surface obtained by adding 21.8 O atoms per nm² to bare Al(111), recoil ejection of AlO from the surface, kick along the outward normal to the group AlO as a whole with ligands that it shared with its neighbours, which has 4 Al-Al, 3 Al-O and 2 O-Al bonds to the surface and whose Al lies 0.66 Å below the highest atom, 0.83 nm² cell at 0 K by DFT-r2SCAN → avg. Bader charge (bonded Al neighbors, pre-kick) 2.32 e, avg. Bader charge (bonded O neighbors, pre-kick) -1.66 e